Simulation summary

a-Ga₂O₃, Ga atom (bonded to 4 O; to 5 O without the defect; 2.28 Å from the defect) at an O vacancy (charge 0; the missing O was bonded to 3 Ga; nearest metals Ga at 1.4 Å, Ga at 1.5 Å, Ga at 2.3 Å, Ga at 3.3 Å and Ga at 3.3 Å) by HSE06 on r2SCAN geometries (remark: such values missed their lab check; a learned potential made the glass) -> ⁷¹Ga quadrupolar coupling constant C_Q -30.3 MHz
amorphous In-Ga oxide (In:Ga = 1:2), Ga atom (bonded to 5 O; 3.50 Å from the defect) at interstitial H (charge -1; as H on metal; nearest metals Ga at 1.8 Å, In at 2.1 Å, In at 2.4 Å, In at 3.3 Å and Ga at 3.5 Å) by r2SCAN (remark: such values missed their lab check; a learned potential made the glass; usually not the lowest form at this charge; includes a lasting rearrangement of the glass) -> ⁷¹Ga quadrupolar coupling constant C_Q 14.8 MHz, quadrupolar asymmetry 0.33
amorphous Ga-Zn oxide (Ga:Zn = 1:2), Ga atom (bonded to 5 O at 1.81 to 2.08 Å), defect-free, quenched sample 5 by HSE06 on r2SCAN geometries (remark: such values missed their lab check; a learned potential made the glass) -> ⁷¹Ga quadrupolar coupling constant C_Q -24.7 MHz
amorphous In-Ga-Zn-O (In:Ga:Zn = 1:3:2), Ga atom (bonded to 4 O; 2.65 Å from the defect) at interstitial H (charge +1; as a hydroxyl; nearest metals Ga at 2.3 Å, Zn at 2.4 Å, Zn at 2.4 Å, Ga at 2.7 Å and Zn at 2.7 Å) by r2SCAN (remark: such values missed their lab check; a learned potential made the glass) -> ⁷¹Ga quadrupolar coupling constant C_Q -18.4 MHz, quadrupolar asymmetry 0.43
amorphous ternary oxide containing gallium and zinc in a mole ratio of 5 to 1, Ga atom (bonded to 4 O at 1.81 to 1.86 Å) (the lower in coupling of 2 such), melt-quench model no. 4, without defects by HSE06 on r2SCAN geometries (remark: such values missed their lab check; a learned potential made the glass) -> ⁷¹Ga quadrupolar coupling constant C_Q -22.2 MHz
amorphous In-Ga oxide (In:Ga = 1:5), Ga atom (neighbours O at 1.85, 1.87 and 1.89 Å; H at 1.56 Å; nearest metal Ga at 3.05 Å; 1.56 Å from the defect) at an O vacancy holding one H (charge -1; as H on metal; the missing O was bonded to 1 In and 2 Ga; nearest metals Ga at 1.7 Å, In at 1.8 Å, Ga at 2.2 Å, Ga at 3.2 Å and Ga at 3.3 Å) by LAK on r2SCAN geometries (remark: such values missed their lab check; a learned potential made the glass; metals trap two of the electrons, and in HSE06 such forms are almost never as stable as charge +1) -> ⁷¹Ga quadrupolar coupling constant C_Q -22.4 MHz, quadrupolar asymmetry 0.28
amorphous In-Ga oxide (In:Ga = 1:1), Ga atom (with a share of the trapped electrons; neighbours O at 1.86, 1.89 and 1.95 Å; nearest metal In at 2.95 Å; 1.62 Å from the defect) at an O vacancy (charge 0; the missing O was bonded to 2 In and 1 Ga; nearest metals Ga at 1.6 Å, In at 2.0 Å, In at 2.3 Å, In at 3.6 Å and In at 3.7 Å) by LAK on r2SCAN geometries (remark: such values missed their lab check; a learned potential made the glass) -> ⁷¹Ga quadrupolar coupling constant C_Q -17.9 MHz, quadrupolar asymmetry 0.64
amorphous Ga-Zn oxide (Ga:Zn = 1:1), Ga atom (bonded to 4 O at 1.80 to 1.88 Å), defect-free, quenched sample 3 by HSE06 on r2SCAN geometries (remark: such values missed their lab check; a learned potential made the glass) -> ⁷¹Ga quadrupolar coupling constant C_Q 14.8 MHz
amorphous In-Ga-Zn-O (In:Ga:Zn = 1:4:1), Ga atom (bonded to 4 O at 1.81 to 1.85 Å), melt-quench model no. 8, without defects by r2SCAN (remark: such values missed their lab check; a learned potential made the glass) -> ⁷¹Ga quadrupolar coupling constant C_Q 14.0 MHz, quadrupolar asymmetry 0.57
amorphous ternary oxide containing gallium and zinc in a mole ratio of 2 to 1, Ga atom (bonded to 4 O at 1.82 to 1.92 Å), melt-quench model no. 5, without defects by HSE06 on r2SCAN geometries (remark: such values missed their lab check; a learned potential made the glass; the sign means little, as η is near 1) -> ⁷¹Ga quadrupolar coupling constant C_Q -21.6 MHz
amorphous In-Ga-Zn oxide (In:Ga:Zn = 2:3:1), Ga atom (bonded to 5 O; 3.21 Å from the defect) at an O vacancy holding two H (charge 0; as two H on metals; the missing O was bonded to 1 In and 2 Ga; nearest metals Ga at 1.8 Å, In at 2.2 Å, Ga at 2.4 Å, Ga at 3.4 Å and Ga at 3.8 Å) by HSE06 on r2SCAN geometries (remark: such values missed their lab check; a learned potential made the glass) -> ⁷¹Ga quadrupolar coupling constant C_Q 18.7 MHz
amorphous InGaZnO4 (cooled at 3 K/ps), Ga atom (bonded to 4 O; 3.38 Å from the defect) at an O vacancy holding one H (charge +1; as H on metal; the missing O was bonded to 1 In, 1 Ga and 1 Zn; nearest metals Ga at 1.9 Å, Zn at 1.9 Å, In at 2.2 Å, Ga at 3.5 Å and Ga at 3.5 Å) by r2SCAN (remark: such values missed their lab check; a learned potential made the glass) -> ⁷¹Ga quadrupolar coupling constant C_Q 18.4 MHz, quadrupolar asymmetry 0.47
amorphous In-Ga-Zn oxide (In:Ga:Zn = 5:1:6), Ga atom (bonded to 5 O at 1.84 to 2.08 Å), defect-free, quenched sample 5 by r2SCAN (remark: such values missed their lab check; a learned potential made the glass) -> ⁷¹Ga quadrupolar coupling constant C_Q 12.4 MHz, quadrupolar asymmetry 0.56
amorphous In-Ga-Zn-O (In:Ga:Zn = 3:2:1), Ga atom (bonded to 4 O; 3.22 Å from the defect) at an O vacancy (charge 0; the missing O was bonded to 1 In, 2 Ga and 1 Zn; nearest metals In at 1.6 Å, Ga at 1.6 Å, Ga at 2.7 Å, Zn at 3.1 Å and Ga at 3.2 Å) by r2SCAN (remark: such values missed their lab check; a learned potential made the glass; the structure isn't a minimum in HSE06) -> ⁷¹Ga quadrupolar coupling constant C_Q 8.0 MHz, quadrupolar asymmetry 0.18
amorphous In-Ga-Zn-O (In:Ga:Zn = 2:1:1), Ga atom (with a share of the trapped electrons; neighbours O at 1.85, 1.90 and 1.94 Å; nearest metal In at 2.61 Å; 1.68 Å from the defect) at an O vacancy (charge 0; the missing O was bonded to 1 In and 2 Ga; nearest metals In at 1.6 Å, Ga at 1.7 Å, Ga at 2.2 Å, Zn at 3.4 Å and Zn at 3.5 Å) by HSE06 on r2SCAN geometries (remark: such values missed their lab check; a learned potential made the glass) -> ⁷¹Ga quadrupolar coupling constant C_Q -21.6 MHz, quadrupolar asymmetry 0.61